Q: What does r2SCAN give for LiRhSe<sub>2</sub> in No. 156?
A: The theoretical minimum direct band gap is 1.20 eV.